Computed values

(10-10) Ti8Al4CN3 surface (P-3m1) / r2SCAN / E_vac − E_F 4.00 eV
(0001) Ti2Mo2GeC3 surface (P6_3/mmc) / r2SCAN / E_vac − E_F 5.02 eV
(001) Mn2FeAl surface (Pmma) / r2SCAN / E_vac − E_F 4.21 eV
(112) InSn4Bi surface (C2/m) / RPBE / E_vac − E_F 3.79 eV
(11-20) Ti3Fe2Co4GaGe2 surface (P3m1) / r2SCAN / E_vac − E_F 4.42 eV
(010) Ti3Re2AgCd surface (Cmmm) / r2SCAN / E_vac − E_F 4.12 eV
(102) Ni3Al2Si3 surface (P4/nmm), spin-restricted / r2SCAN / E_vac − E_F 4.75 eV
(113) NbMo7 surface (P4/mmm) / r2SCAN / E_vac − E_F 4.25 eV
Ti5O4 (I4/m), (130) surface / r2SCAN / E_vac − E_F 2.65 eV
(3-2-12) Zr6Ru6OsAl surface (R-3) / r2SCAN / E_vac − E_F 4.24 eV
(210) LiRhAl2 surface (Fm-3m) / r2SCAN+rVV10 / E_vac − E_F 3.59 eV
(0001) Mg3Pt surface (P6_3/mmc) / r2SCAN / E_vac − E_F 3.36 eV